crystal & space group & theory & result \\
\hline
CrPd3Au2 & Cmmm, orthorhombic & r2SCAN & electrons per atom (filled shells, Cr 3d) 4.8; band centre from the Fermi level (filled shells, Cr 3d) -1.60 eV; electrons per atom (filled shells, Pd 4d) 9.4; band centre from the Fermi level (filled shells, Pd 4d) -2.40 eV; electrons per atom (filled shells, Au 5d) 9.7; band centre from the Fermi level (filled shells, Au 5d) -4.29 eV \\
Tm2Au & Pnma, orthorhombic & r2SCAN & colour CIELAB (L*) 77; colour CIELAB (a*) -2; colour CIELAB (b*) 6; colour CIELAB (C*) 6 \\
K3Na3MnBr8 & R-3m, rhombohedral & r2SCAN+U+rVV10 & mean electron effective mass 0.40 m_e \\
CePd3As2 & C2/m, monoclinic & r2SCAN & formation energy -0.9 eV/atom \\